First-principles data

When Ba2MoO6Ti in Fm-3m, no. 225 is calculated with LDA (remark: doubtful: it includes the strain energy of another functional's geometry), the formation energy per atom is -3.17 eV atom⁻¹.

When ordered Ga<sub>0.75</sub>Al<sub>0.25</sub>N in Cm (+2.4% uniaxial strain along [001]) is calculated with GGA-PBEsol, the longest N bond length in the first coordination shell is 1.973 Å and the average strain perpendicular to the loading direction is -0.565 %.

We ran PBE+D3(BJ) on In4Se3S in P3m1 and found that its theoretical min. direct gap is 0.392 eV.

We ran GGA-PBE on CuLiO6Ta2 in R3, no. 146 and found that its formation energy per atom is -2.43 eV atom⁻¹.

We ran GGA-PBEsol on Cr2Tl in I4/mmm (-3% biaxial strain in the (001) plane) and found that its volume is 14.5 Å³/atom.

We ran PBE0@PBE on Mg<sub>3</sub>SSe<sub>2</sub> in P3m1 and found that its theoretical E<sub>g</sub> is 4.21 eV.

We ran revPBE on Nb<sub>3</sub>NiSi<sub>4</sub> in Pm (remark: doubtful: it includes the strain energy of another functional's geometry) and found that its formation energy per atom is -0.40 eV atom⁻¹.

When Ca2MoFeSi2 in P-4m2 is calculated with GGA-PBEsol, the formation energy per atom is -0.34 eV atom⁻¹.

We ran PBE+U on CaLuCrO<sub>4</sub> in Cmcm and found that its largest on-site spin moment is 2.830 μB.

We ran GGA-PBEsol on Li2PtCd in F-43m (on the lattice of Li2PtGa) and found that its near-Fermi-level density of states (DOS, window half-width ≈ 0.2 eV) is 0.280 states/eV per atom and its ⟨v<sub>F</sub>⟩ is 8.665 10⁵ m/s.

We ran GGA-PBEsol on CoZnO<sub>2</sub> in P3m1 (+2.4% biaxial strain in the (0001) plane) and found that its lattice parameter a is 3.263 Å, its c is 15.19 Å, its calculated density is 5.560 g/cm³, its average nearest-neighbour interatomic distance is 1.959 Å, its shortest Co–neighbor distance in the first coordination shell is 1.925 Å and its longest Co bond length in the first coordination shell is 1.996 Å.

We ran MS2 on a 2D sheet of ordered Zr<sub>0.5</sub>Ti<sub>0.5</sub>Se<sub>2</sub> (remark: doubtful) and found that its near-Fermi-level density of states (DOS, window half-width ≈ 0.2 eV) is 0.107 states/eV per atom.

When a sheet of VS2 is calculated with LDA, the near-Fermi-level density of states (DOS, window half-width ≈ 0.2 eV) is 0.749 states/eV per atom, the spin polarisation of the electronic states near the Fermi level is -15.13 % and the largest on-site spin moment is 0.573 μB.

We ran LDA on NbHfSTe3 in P3m1 (remark: doubtful: it includes the strain energy of another functional's geometry) and found that its formation energy per atom is -0.76 eV atom⁻¹.

When GaAlO<sub>3</sub> in R3c is calculated with GGA-PBEsol (remark: doubtful: it includes the strain energy of another functional's geometry), the formation energy per atom is -2.49 eV atom⁻¹.

When ordered W<sub>0.5</sub>Mo<sub>0.5</sub>N in P-6m2 is calculated with PET-OMat-S (machine-learned potential), the formation energy per atom is -0.39 eV atom⁻¹.

We ran RPBE on ordered LiTa<sub>0.5</sub>Nb<sub>0.5</sub>O<sub>3</sub> in R3 and found that its theoretical E<sub>g</sub> is 4.06 eV.

When wurtzite BP in P63mc (-0.5% biaxial strain in the (0001) plane) is calculated with GGA-PBE, the softest optical mode frequency at q = 0 (negative if unstable) is 215.6 1/cm.

We ran HSE06@PBE on a 2D sheet of molybdenum(IV) selenide (MoSe<sub>2</sub>) (-1.2% uniaxial strain in its plane, at right angles to a shortest lattice vector) and found that its electron affinity χ is 3.42 eV.

We ran Stillinger-Weber (force field) on Cd2SeS in P-4m2 (-0.75% biaxial strain in the (001) plane) (remark: without LO-TO splitting) and found that its ω<sub>max</sub>(Γ) is 369 1/cm.

When In<sub>2</sub>MnFeO<sub>6</sub> in P-6m2 is calculated with CHGNet 0.3.0 (machine-learned potential), the volume is 12.3 Å³/atom.

We ran SCAN on a 2D sheet of PdPtSe<sub>2</sub>S<sub>2</sub> (+2.25% uniaxial strain along a shortest lattice vector, other dimensions held) and found that its electron affinity χ is 4.24 eV.

We ran GGA-PBEsol on ordered GaAs<sub>0.8</sub>Sb<sub>0.2</sub> in Imm2 (+1.5% biaxial strain in the (010) plane) and found that its lattice parameter a is 4.134 Å, its b-axis length is 20.20 Å, its c is 5.825 Å, its calculated density is 5.258 g/cm³, its average nearest-neighbour interatomic distance is 2.479 Å and its shortest As–neighbor distance in the first coordination shell is 2.460 Å.

When AlGaZnO<sub>4</sub> in R3m is calculated with GGA-PBEsol (remark: without LO-TO splitting), the ω<sub>max</sub>(Γ) is 725 1/cm.

When CaNiC<sub>2</sub>O<sub>6</sub> in R-3 is calculated with r²SCAN, the net spin moment is 0.20 μB per atom.

When TiVSi<sub>4</sub> in Amm2 (-2.4% biaxial strain in the (010) plane) is calculated with GGA-PBEsol, the lattice parameter a is 3.467 Å, the b-axis length is 3.525 Å, the c is 12.70 Å, the calculated density is 4.518 g/cm³, the average nearest-neighbour interatomic distance is 2.454 Å and the shortest Si–neighbor distance in the first coordination shell is 2.372 Å.

We ran RPBE on HfZr2TiO8 in I-4 (+1.5% biaxial strain in the (110) plane, other dimensions held) and found that its theoretical min. direct gap is 3.388 eV.

When Ga<sub>3</sub>Al<sub>2</sub>N<sub>2</sub>Sb<sub>3</sub> in Imm2 is calculated with PET-MAD-S 1.6 (machine-learned potential), the softest optical mode frequency at q = 0 (negative if unstable) is 57.80 1/cm.

We ran GGA-PBE on HfNF in F-43m and found that its softest optical mode frequency at q = 0 (negative if unstable) is 230.1 1/cm.

We ran PW91 on CdAl<sub>2</sub>Se<sub>2</sub>Te<sub>2</sub> in C2 (+1.5% biaxial strain in the (001) plane) and found that its reciprocal of the direction-averaged inverse hole effective mass is 0.340 m₀.

We ran SCAN on RhCu in P-6m2 (+1% biaxial strain in the (0001) plane) (remark: doubtful) and found that its net spin moment is 0.24 μB per atom.

When NaAgCl<sub>2</sub> in P3m1 is calculated with GGA-PBE (remark: doubtful), the reciprocal of the direction-averaged inverse hole effective mass is 1.146 m₀.